Simulation summary

* α-cristobalite SiO2(101) with 4.9 single silanols per nm², band of the symmetric Hf-Cl stretch of Cl bonded to Hf (one mode per cell) at the reacting site after the step Zn-O-H* + HfCl4 → Zn-O-HfCl3* + HCl (earlier: ZnMe2 binds at O-H and loses Me as CH4, then H2O replaces the grafted group's Me with OH, releasing CH4), 1.6 nm² cell: r2SCAN+rVV10 (remark: the product may have lower forms; less sure, as it couples to atoms that were held) contribution of the assigned motion to the band 78 %